Simulation summary

compound & method & activation entropy ΔS‡ at 298 K and 1 bar for the singlet pathway from isolated reactants [J/(mol K)] & zero-point vibrational energy contribution to the enthalpy of activation from separated reactants along the singlet path [kJ mol⁻¹] \\
\hline
the gas-phase addition WOF4 + SiH3N(CH3)2 → W(N(CH3)2)(SiH3O)F4 & ωB97X-D3(BJ) & -199.9 & 8.9 \\
SiI$_{2}$(OCH$_{3}$)$_{2}$ + HI → SiI$_{3}$OCH$_{3}$ + CH$_{3}$OH (gas-phase protonolysis) & ωB97X-D3(BJ) & -156.9 & 12.8 \\